Simulation summary

Formula, Functional, Formation energy E_f relative to the atom in bulk crystalline Si [eV], Energy change ΔE of the diffusion jump [eV]
"silicon diffusion from Si²⁺ via O to Si⁴⁺ in model A of the Si(001)/SiO2 interface (across-type hop 19, ∠Si–O–Si = 144°)", "r2SCAN (CP2K, on a learned potential's structure, mesh: 2)", 4.26, -0.0237